DFT results

- 2H-WSe₂, C_W center: HSE06 zero phonon line (electron capture at charge 0) 0.88 eV, relaxation energy (electron capture at charge 0) 0.07 eV, emission peak if radiative (electron capture at charge 0) 0.81 eV, emission width at 300 K (electron capture at charge 0) 0.14 eV
- amorphous In-Ga-Zn oxide (In:Ga:Zn = 2:1:3), O atom (neighbours Zn at 1.91 Å (which has 4 O), Zn at 1.91 Å (4 O), Zn at 1.96 Å (4 O), Zn at 2.30 Å (5 O); 2.58 Å from the defect) at an O vacancy (charge +2; the missing O was bonded to 1 In and 2 Zn; nearest metals Zn at 2.2 Å, Zn at 2.3 Å, In at 2.4 Å, Zn at 3.1 Å and In at 3.1 Å): r²SCAN (remark: not checked against measurements; a learned potential made the glass; without the cell's charged background, about 0.2 eV higher per unit of positive charge; with the core hole its sign may differ) initial-state O 1s binding-energy shift (relative to its element's mean in the defect-free film) -0.16 eV, initial-state O 1s binding-energy shift (relative to the same atom without the defect) 0.85 eV
- amorphous indium gallium zinc oxide with an atomic ratio of In:Ga:Zn = 5:1:6, Zn atom (bonded to 5 O; 3.16 Å from the defect) at interstitial H (charge -1; as H on metal; nearest metals Zn at 1.7 Å, In at 2.0 Å, In at 2.8 Å, In at 3.0 Å and Zn at 3.1 Å): r²SCAN (remark: such values missed their lab check; a learned potential made the glass; usually not the lowest form at this charge) quadrupole coupling C_Q of ⁶⁷Zn -15.2 MHz, field-gradient asymmetry η 0.60
- Nb(110) with 3.3 F per nm² on its terrace, etch step *NbF3 + *F → NbF4(g) (the Nb is an adatom, and takes F from the terrace), 1.23 nm² cell: rev-vdW-DF2//r2SCAN+rVV10 (remark: not checked against measurements; the open-shell product is less sure) desorption energy of the gaseous product (from its lowest adsorbed form found) 3.39 eV
- TaN (P6̄m2), vacancy-assisted Ru migration, substitutional on the Ta site, paired with V_Ta: r²SCAN (remark: this method missed its lab check) activation energy of diffusion at a fixed vacancy concentration 2.35 eV
- atomic F on Si-precovered Mo(321) (16.2 Si/nm²), 1.11 nm² surface supercell: optB88-vdW//rev-vdW-DF2 (remark: the same calculation in rev-vdW-DF2 missed its lab check on clean surfaces; the surface itself rearranges) adsorption energy (negative if bound) -5.38 eV, change in adsorption energy from the clean surface (positive if weaker) 0.42 eV
- bare Rh(111), C atom (bonded to H, 2 C and Hf; one of 5 alike) of intact adsorbed HfCp(NMe2)3, coverage 1.01 per nm²: r2SCAN+rVV10 bond length C-H 1.08 Å, shortest bond length C-C 1.40 Å, longest bond length C-C 1.42 Å, bond length C-Hf 2.62 Å, height above the adsorbate-free surface's top heavy atom 5.1 Å
- TiN(100) (clean surface), reaction pyrrole → C4H4N* + H* (by C-H scission, with the H going to the surface's N), 1.16 nm² surface unit cell: optB88-vdW//r2SCAN+rVV10 (remark: not checked against measurements; its electronic state is in doubt) reaction energy (from the separated reactants to the adsorbed products) 0.40 eV
- Ga–O scission by HF(aq) in a cluster model of In, Ga, Zn or Sn oxide such as IGZO or ITO (Ga(OH)₂(H₂O)–OZn(OH)(H₂O)₂), 3 additional explicit waters, etchant concentration 1 mol/L, via initial coordination of the entering group to the metal: ωB97M-V/SMD//B3LYP-D4 (remark: this method missed its lab check; the metal has fewer neighbors than in many solids, so may react far more easily than its film; the metal may hold too few waters; ωB97M-V's barriers on metals are below measured ones; forms with a further bridge, which can be much lower, were left out) gas-phase electronic part of the Gibbs energy barrier at 25 °C 61.2 kJ/mol, continuum solvation part of the Gibbs energy barrier at 25 °C -33.0 kJ/mol, zero-point part of the Gibbs energy barrier at 25 °C -5.1 kJ/mol, thermal enthalpy part of the Gibbs energy barrier at 25 °C -1.1 kJ/mol, entropic (-TΔS) part of the Gibbs energy barrier at 25 °C 3.0 kJ/mol
- a-InGaZnO₄ with a surface OH coverage of 6.9 per nm², HfCl4 adsorbed on a full inhibitor layer of aniline (bound by aniline + OH* → C6H6N* + H2O; 4.3 per nm²), less one molecule per cell,, 1.16 nm² surface unit cell: transition-state theory on rev-vdW-DF2//r2SCAN+rVV10 (remark: not checked against measurements; one patch of a glass that a learned potential made; the slab has a lower form; with estimated vibrations) Arrhenius activation energy of molecular desorption (250 °C) 1.04 eV, log10 of the rate constant of molecular desorption in s⁻¹ (150 °C) 6.6, log10 of the rate constant of molecular desorption in s⁻¹ (250 °C) 9.0, log10 of the rate constant of molecular desorption in s⁻¹ (350 °C) 10.6
- amorphous indium gallium zinc oxide with an atomic ratio of In:Ga:Zn = 2:3:1, Ga atom (bonded to 4 O; 3.40 Å from the defect) at interstitial H (charge +1; as a hydroxyl; nearest metals Ga at 2.4 Å, Ga at 2.5 Å, Ga at 2.8 Å, Ga at 2.8 Å and In at 3.2 Å): r²SCAN (remark: such values missed their lab check; a learned potential made the glass) quadrupole coupling C_Q of ⁷¹Ga -27.1 MHz, field-gradient asymmetry η 0.69
- amorphous indium gallium zinc oxide with an atomic ratio of In:Ga:Zn = 2:1:2, O atom (bonded to 3 In and 1 Ga at 1.84 to 2.50 Å), pristine, quenched model 3: LAK on r2SCAN geometries (remark: such values missed their lab check; a learned potential made the glass) quadrupole coupling C_Q of ¹⁷O -4.26 MHz
- Ti in place of one Ru atom in the top plane of the Al/Ru-terminated RuAl(110) surface: r2SCAN+rVV10 on rescaled rev-vdW-DF2 geometries (remark: the same calculation in rev-vdW-DF2 missed its lab check on pure metals; the slab may have a lower magnetic state) substitution energy (Ti taken from solid Ti, Ru returned to solid Ru) -0.75 eV, segregation energy (from the like site 4.2 Å deep, negative if this site is favored) -0.62 eV
- solid Al(tmeda)H3, crystallizing as chains in P21/c, with Z = 4 for the primitive cell: rev-vdW-DF2 (remark: this method missed its lab check on differences between like compounds; melting and decomposition are ignored; this method overstates metal-organics' vapor pressures, on average over tenfold; this functional's sublimation energies depend on the pseudopotentials) log10 of the vapor pressure in Pa (25 °C) -3.2, log10 of the vapor pressure in Pa (75 °C) -0.3, log10 of the vapor pressure in Pa (125 °C) 1.8, log10 of the vapor pressure in Pa (175 °C) 3.4, sublimation temperature at a vapor pressure of 1 Torr 408 K
- Si(100)-(2×1), with one H on each dimer atom, band of the bend of SiH bonded to three Si (2 modes per cell) at the reacting site before the step Si-H* + AlMe3 → Si-AlMe2* + CH4, 1.2 nm² cell: PBEsol (remark: not checked against measurements; rough, from few k-points) infrared intensity (per cell, summed over both in-plane directions) 580 km/mol
- single Co impurity in porous organosilicate glass (SiCOH) with methyl groups numbering two-thirds of the Si atoms, +2 charge state, Fermi level at the middle of the gap, averaged over supercells using the most stable site in each: r²SCAN (remark: not checked against measurements; the glass is a bond-switching model) solution energy (against bulk Co) 4.73 eV, solution energy (against a free Co atom) 0.11 eV